With r²SCAN ΔSCF, we obtain for an O atom (of a hydroxyl; neighbours Ga at 1.93 Å (which has 4 O), In at 2.13 Å (5 O); H at 1.000 Å; 1.0 Å from the defect) at interstitial H (charge -1; as a hydroxyl; nearest metals Ga at 2.4 Å, In at 2.5 Å, Zn at 2.7 Å, In at 2.9 Å and In at 3.0 Å) in amorphous InGaZnO₄ with a low mass density of 4.75 g cm⁻³ (remark: a learned potential made the glass; metals trap two of the electrons, and in HSE06 such forms are almost never as stable as charge +1; without the cell's charged background, about 0.2 eV higher per unit of positive charge) an O 1s binding energy relative to the average for oxygen in the defect-free film of 0.66 eV.